DFT-r2SCAN run on Zr₅Pb₃S (P6₃/mcm, #193), Mn at infinite dilution (remark: it replaces S; with a chemical potential of -3.92 eV for the replaced atom) finished: E_sol relative to the pure solute element = 0.16 eV
r2SCAN+rVV10 with HSE06 band edges run on AgMg₂InSe₄ (I-42m, #121), In-site vacancy (remark: further charges may be stable) finished: E(2-/3-) - E_VBM = 2.14 eV, E_CBM - E(2-/3-) = 0.07 eV
DFT-HSE06 run on α-quartz SiO₂ (P3₂21, #154), C–Mg complex (C_O–Mg_Si) finished: total magnetic moment in charge state -1 = 1 μB, total magnetic moment in charge state -2 = 2 μB
r2SCAN with HSE06 band edges run on MgMoO₄·H₂O (P-1, #2), O-site vacancy, site 2i at 0.41 0.03 0.22 (remark: further charges may be stable) finished: E(2+/0) - E_VBM = 2.92 eV, E_CBM - E(2+/0) = 2.77 eV
DFT-r2SCAN run on KLaFe(CN)₆ (P-31c, #163), (10-12) facet, outermost layer N, subsurface N (out of C₂N), 2 C (out of C₂N) and N, from the bulk band edges finished: IP = 5.93 eV
DFT-HSE06 run on BaZn₂(BO₃)₂ (P2₁2₁2₁, #19), (0 0 1) facet, outermost layer half a layer of O, subsurface Ba, B, O, Zn, 3 O, Zn, BO, BO, Zn, 3 O, Zn, O, B, Ba, 2 O and Ba, from the bulk band edges finished: electron affinity = 1.28 eV
r2SCAN with HSE06 band edges run on Sr₂MgTeO₆ (C2/m, #12), La-for-Sr substitution, in the growth that favours it most (remark: further charges may be stable) finished: energy of defect formation with the Fermi level at the gap centre = -0.55 eV
DFT-r2SCAN run on FeB-type ZrSi, P at infinite dilution (remark: it replaces Si) finished: solution energy at the solubility limit = 0.77 eV, solute-induced volume change = -2.3 Å³ per solute atom
DFT-HSE06 run on Ba₂ZrTiO₆ (Fm-3m, #225), (1 0 0) facet, outermost layer ZrTiO₄, subsurface Ba₂O₂, from the bulk band edges finished: IP = 6.97 eV
r2SCAN with HSE06 band edges run on rock-salt ScN, Fe-for-Sc substitution, in the growth that favours it most finished: energy of defect formation with the Fermi level at the gap centre = 1.57 eV
r2SCAN+U run on VGaO₃ (C2/c, #15), random substitutional alloy finished: ΔE_mix = 19.2 meV per atom, interaction parameter of mixing Ω_mix = 0.192 eV per shared site, D_calc = 5.64 g/cm^3, volume expansion relative to Vegard's rule = 0.5 %
DFT-r2SCAN run on Hf₃B₄ (Immm, #71), (1 0 1) facet, outermost layer half a layer of B, subsurface Hf and B finished: E_vac − EF = 4.00 eV
DD-RSH-CAM run on AlN, Pt-for-Al substitution finished: ZPL for capture of a valence-band hole (initial charge state -1) = 3.42 eV, relaxation energy for hole capture in charge state -1 = 0.60 eV, average phonon energy for hole capture in charge state -1 = 78 meV, lower limit on the Huang–Rhys factor for hole capture by a center of charge -1 = 7.7, classical barrier height Eb for nonradiative h⁺ capture at q = -1 = 3.30 eV, emission maximum assuming radiative hole capture by a center of charge -1 = 2.82 eV
DFT-r2SCAN run on Cu₂Cd₀.₅Fe₀.₅GeSe₄ (I-42m, #121), random substitutional alloy finished: average first-neighbour Cd–Se interatomic distance = 2.65 angstrom, average first-neighbour Fe–Se interatomic distance = 2.46 angstrom
r2SCAN with HSE06 band edges run on hexagonal GaP, Si-for-Ga substitution, in the growth that favours it most (remark: further charges may be stable) finished: energy of defect formation with the Fermi level at the gap centre = 0.34 eV
DFT-HSE06 run on Si, Ge–Cu complex (Ge_Si–Cuᵢ) finished: E(+/0) - E_VBM = 1.04 eV, E_CBM - E(+/0) = 0.10 eV